Crystal & Space group & System & Theory & Result \\
\hline
tetragonal BaCuPS$_{4}$ & I$\bar{4}$ & v$_\text{P}^{×}$ center, 28-atom cell & r²SCAN+rVV10 & total spin magnetic moment of the cell 1 μB; largest atomic spin magnetic moment 0.222 μB \\
Ta5WMo4 & P4/mmm & (110) surface, 4.5 Å film & DFT-PBEsol & WF 4.65 eV \\